First-principles data

Task: estimate the HSE06 result for an O vacancy with added H near the interface of amorphous SiO2 on amorphous InGaZnO4 (0.1 Å into the amorphous SiO2 from interface 2) (remark: one site in one model).
Answer: net spin moment (charge state 0) 1 μB, length of the H atom's shortest bond, to Si (charge state 0) 1.492 Å, intrinsic atomic orbital (IAO) charge of the H atom (charge state 0) -0.23 e and largest Hirshfeld spin of one atom, on In (charge state 0) 0.39 μB